Calculated properties

Formula & Symmetry & Functional & Formation energy from the elements [eV/atom] \\
\hline
MgPd12Ag3 & P4/mmm & r²SCAN & -0.14 \\
CuAuS & Cmcm & r²SCAN & -0.15 \\
Ac2NiMnO6 & C2/m & r2SCAN+U & -2.84 \\
Rb2CeCuCl8 & P-1 & r2SCAN+U+rVV10 & -1.85 \\
Ti2Fe2RhPtAl2 & P-4m2 & r²SCAN & -0.73 \\
BaAu12Al6 & R-3m & r²SCAN & -0.39 \\
LaPaN2Te & I4mm & r²SCAN & -1.95 \\
SrNi2BiSb & P2_1/m & r²SCAN & -0.45 \\